DFT results

crystal, symmetry, system, method, remark, result
the product complex of the gas-phase ligand exchange Ta((CH3)3CN)(N(CH3)2)3 + Si2H6 → TaH((CH3)3CN)(N(CH3)2)2 + CH3N(CH3)SiH2SiH3, -, singlet, ωB97X-D3(BJ), -, "ΔS(298 K, 1 bar) relative to separated reactants -192.9 J/(mol K); Hirshfeld charge of the first reactant fragment 0.10 e"
the reaction cyclo[CCHCHCHCHCH]* → cyclo[CCCHCHCHCH]* + H* on Si-terminated hexagonal MoSi2(10-11), -, -, optB88-vdW//rev-vdW-DF2, not checked against measurements, "reaction energy E_rxn, non-interacting separate adsorbates -0.40 eV"
the gas-phase dissociation SiCl2(OiPr)⁺ → SiCl2⁺ + OiPr, -, -, ωB97M-V//ωB97X-D3(BJ), not checked against measurements, energy change on dissociation at 0 K 5.63 eV
BAs, F-43m, "Sb on As's site at the coherent twin boundary on (111), a rotation twin, charge 0", HSE06 on r²SCAN geometries (VASP), not checked against measurements, segregation energy at the site closest to the fault plane (negative = bound) -0.060 eV